{"compound": "tetragonal scheelite BiVO4", "system": "+3% biaxial strain in the (110) plane", "method": "DFT-r2SCAN", "c lattice constant [Å]": 11.97, "D_calc [g/cm3]": 6.772, "average nearest-neighbor distance [Å]": 1.825, "shortest V–X distance (X in the first shell) [Å]": 1.688, "distance from V to its farthest first-shell neighbor [Å]": 1.766, "lattice strain Δd/d0 of the (110) planes [%]": -1.728, "experiment": "unstrained BiVO4 (pucherite, Pbcn): density 6.57 g/cm³; unstrained BiVO4 (tetragonal scheelite type, I41/a): a = 5.147, c = 11.722 Å"}
{"compound": "BSi2P", "space_group": "I-42d", "system": "+2.4% uniaxial strain along [100]", "method": "DFT-r2SCAN", "c lattice constant [Å]": 9.805, "D_calc [g/cm3]": 2.646, "average nearest-neighbor distance [Å]": 2.092, "shortest Si–X distance (X in the first shell) [Å]": 2.022, "distance from Si to its farthest first-shell neighbor [Å]": 2.024, "average lateral strain [%]": -0.522}
{"compound": "RbIn2TlSe4", "space_group": "No. 187", "system": "-2% biaxial strain in the (10-10) plane", "method": "DFT-r2SCAN", "c lattice constant [Å]": 15.32, "D_calc [g/cm3]": 6.334, "average nearest-neighbor distance [Å]": 2.897, "shortest Se–X distance (X in the first shell) [Å]": 2.758, "distance from Se to its farthest first-shell neighbor [Å]": 2.830, "lattice strain Δd/d0 of the (10-10) planes [%]": 1.777}
{"compound": "MnNb2O6", "space_group": "C2/m", "method": "DFT-r2SCAN", "remark": "doubtful", "c lattice constant [Å]": 6.754, "cell angle beta (conventional cell) [deg]": 115.2}